Zr3Pd4P3 (space group Pnma) | r2SCAN | d$_{NN}$(Pd–P) 2.43 Å | d$_{NN}$(Zr–P) 2.69 Å
Zr$_2$AuP (space group R$\bar{3}$m) | r2SCAN | 11 component of the elastic stiffness tensor in Voigt notation 192 GPa | 12 component of the elastic stiffness tensor in Voigt notation 82.5 GPa | 13 component of the elastic stiffness tensor in Voigt notation 109 GPa | 33 component of the elastic stiffness tensor in Voigt notation 188 GPa | 44 component of the elastic stiffness tensor in Voigt notation 83.4 GPa | 14 component of the elastic stiffness tensor in Voigt notation 35.6 GPa
Pd$_6$As (space group P4/mmm) | r2SCAN | unscreened free-electron (Drude) plasma energy 4.71 eV | lowest bare plasma energy over all polarisations 4.23 eV | localized surface plasmon resonance quality factor −ε$_1$/ε$_2$ at 633 nm 0.33 | solar absorptance α$_s$ (opaque) 36 % | daylight transmittance of a 10 nm film 26 % | spectral width of the indefinite-permittivity range 0.00 eV
C$_{22}$H$_{19}$NOSe (space group P1) | r2SCAN+rVV10 | 24 component of the elastic stiffness tensor in Voigt notation -3.2 GPa | 25 component of the elastic stiffness tensor in Voigt notation 0.4 GPa | 26 component of the elastic stiffness tensor in Voigt notation 1.4 GPa | 34 component of the elastic stiffness tensor in Voigt notation -0.8 GPa | 35 component of the elastic stiffness tensor in Voigt notation -0.4 GPa | 36 component of the elastic stiffness tensor in Voigt notation 0.0 GPa
Ca$_3$Pd (space group Pnma) | r2SCAN | average volume per atom 31 Å³/atom
LiSr$_3$As$_2$H (space group Pnma) | r2SCAN | energy separation between the two highest valence bands 0.00 eV
C40H32N2O2 (space group C2) | HSE06 | calculated band gap 2.9 eV
RhPd$_2$Zn$_3$ (space group P4/mmm) | r2SCAN | volume-specific absorption cross-section σ$_{abs}$/V of a small sphere in H₂O (400–700 nm) 21 μm²/μm³ | volume-specific absorption cross-section σ$_{abs}$/V of a small sphere in H₂O (700–1350 nm) 5.6 μm²/μm³
La$_5$Zn$_5$Ga$_2$ (space group C2/m) | r2SCAN | reflectance at 450 nm 53 % | reflectance at 550 nm 57 % | reflectance at 633 nm 58 % | reflectance at 650 nm 57 %
Hf4GaSnC2 (space group P-6m2) | r2SCAN (remark: metallic, and in good metals electrons carry most of the heat) | B/G 1.42 | longitudinal sound velocity 5.04 km/s | v$_t$ 3.04 km/s | mean sound speed 3.36 km/s | Debye characteristic temperature 391 K | κ$_{min}$ 0.95 W/m-K
SrCaLaSbO$_6$ (space group Pc) | r2SCAN | number of electrons in occupied 5d states per La atom 1.2 | occupied La 5d band centre relative to the VBM -1.97 eV | number of electrons in occupied 4f states per La atom 0.2 | occupied La 4f band centre relative to the VBM -1.19 eV | number of electrons in occupied 5s states per Sb atom 0.7 | occupied Sb 5s band centre relative to the VBM -6.94 eV
YCoNi2 (space group R-3m) | r2SCAN+SOC | orbital moment per Ni atom (M ∥ c) 0.027 μ_B | μ$_{orb}$ of Ni (spins ∥ a) 0.027 μ_B